Formula, Symmetry, System, Functional, Work function [eV]
Mg2Sn7As2Te8, R-3m, (0001) surface, r2SCAN meta-GGA, 6.29
TiFe4Co4(301) surface, I4/mmm, -, r2SCAN meta-GGA, 4.68
Zr2TeI2(0001) surface, R3m, -, r2SCAN+rVV10, 3.41
Hg3Hf6N4(0001) surface, R-3m, -, r2SCAN meta-GGA, 4.45
V3Ni10Ga, C2/m, (001) surface, r2SCAN meta-GGA, 4.91
ThAl2Ge2(01-13) surface, P-3m1, -, r2SCAN meta-GGA, 3.94
LaSn4Te2(0001) surface, P-3m1, -, r2SCAN meta-GGA, 6.22
Y2C2Te(100) surface, C2/m, -, r2SCAN+rVV10, 3.44
NaMoO3, Cmcm, (010) surface, r2SCAN meta-GGA, 3.16
CuInPb2, P4/nmm, (001) surface, r2SCAN meta-GGA, 3.86
CaLaCu4, C2/m, (100) surface, r2SCAN meta-GGA, 2.59
Ag2Te2Se(10-1) surface, R-3m, -, r2SCAN+rVV10, 4.96
Lu3Y4Pd4, I4/mmm, (107) surface, r2SCAN meta-GGA, 3.49
Ba3NTe(010) surface, Cmcm, -, DFT (PBEsol), 1.68
LaNi2As2(100) surface, Pnma, spin-unpolarized, r2SCAN meta-GGA, 2.83
Co5Si(130) surface, Pmmn, -, r2SCAN meta-GGA, 4.97
ScNi4As2(01-18) surface, R-3m, spin-unpolarized, r2SCAN meta-GGA, 4.21
PdBi2(001) surface, I4/mmm, -, r2SCAN+rVV10, 3.82
MnCo5Pt4(310) surface, C2/m, -, r2SCAN meta-GGA, 4.68
Ti5CN4, I4/m, (001) surface, r2SCAN meta-GGA, 2.96
Pd4Sb(20-25) surface, R-3m, -, r2SCAN meta-GGA, 4.80
KZr2O2N(0001) surface, P63/mmc, -, r2SCAN meta-GGA, 2.66
ThRu2Be2, Fddd, (111) surface, r2SCAN meta-GGA, 3.50
Ta2AlB2(001) surface, Pmmn, -, r2SCAN meta-GGA, 3.09